Task: estimate the r²SCAN result for monoclinic Tl₃Cu₃V₂S₈ in C2, #5.
Answer: E_form -0.74 eV per atom

Task: estimate the r²SCAN result for rhombohedral Na₂Zn(CO₃)₂ in R3̄, #148.
Answer: E_form -1.74 eV per atom